Computed values

Task: estimate the PBEsol result for a (111)-oriented surface of fluorite EuF2 (13.3 Å film).
Answer: surface energy 0.36 J m⁻²

Q: What does MACE-MPA-0 (machine-learned potential) give for ordered Sn0.25Si0.75 (space group P3)?
A: The ΔEf is 0.09 eV/atom.

Q: What does PBE+D3(BJ) give for a nanosheet of In5GaSe4S2 (space group Cm) (2 layers) (remark: doubtful)?
A: The EA is 4.63 eV.

Task: estimate the r2SCAN result for a silver-on-gold substitution in ScAuSi (space group P-6m2) (1 in 8).
Answer: density of states within about 0.4 eV of the Fermi energy 0.377 states/eV per atom

Task: estimate the PBE result for ordered Mg0.25Cd0.25Hg0.25Zn0.25Te (space group C2).
Answer: volume per atom 34.2 Å³ per atom

Q: What does PBEsol give for a bismuth-on-tin substitution in SnSi2 (space group I-4m2) (1 in 10)?
A: The substitution energy E_sub is 1.08 eV.

Task: estimate the PET-OMat-S (machine-learned potential) result for a cadmium-on-copper substitution in CuZnAl4 (space group I422) (1 in 4).
Answer: substitution energy E_sub 1.46 eV

Q: What does PBE give for a (0001) film of Ge3N4 (about 8 Å thick, with Sb for the outermost N)?
A: The EA is 4.40 eV.

Q: What does HSE06@PBE give for a (11-20)-oriented surface of CaHfO2F2 (space group R3m) (5.5 Å film)?
A: The EA is 2.09 eV.

Task: estimate the PBEsol result for a (11-20)-oriented surface of ordered MgCl1.5Br0.5 (space group P-6m2) (4.3 Å film).
Answer: calculated minimum vertical band gap 3.657 eV

Task: estimate the PBEsol result for ZnSnO3 (space group C2/m).
Answer: mean interatomic distance between tin and its 6 nearest neighbouring atoms 2.082 Å

Task: estimate the PBEsol result for a neutral Ge-on-Hg antisite in V6HgGe (space group Pm-3) (32-atom cell) (remark: doubtful).
Answer: density of states within about 0.4 eV of the Fermi energy 1.276 states/eV per atom, spin polarisation in the vicinity of the Fermi level -1.41 % and total magnetic moment per cell 1.048 μB

Task: estimate the r2SCAN result for a (11-20)-oriented surface of β-Zr2N2S (7.1 Å film).
Answer: valence band maximum below the vacuum level 5.86 eV

Task: estimate the PBE result for GaAlO3 (space group Cm).
Answer: volume per atom 10.3 Å³ per atom

Task: estimate the GFN1-xTB (tight binding) result for AlGa5As6 (space group P31m).
Answer: compression modulus 51 GPa

Task: estimate the LDA result for NbW3S8 (space group Cm) (remark: doubtful: it includes the strain energy of another functional's geometry).
Answer: ΔEf -1.17 eV/atom